Q: What does GFN1-xTB (tight binding) give for Nb substituting for W (site 1 of 2) in TaW2MoS8 (Pmm2) (12.5% Nb)?
A: The DOS within ~0.4 eV of EF is 0.379 states/eV per atom.

Q: What does DFT-PBE give for the orthorhombic MgZn2O3(110) surface (No. 36) (9.7 Å thick)?
A: The surface energy σ is 1.0 J/m^2.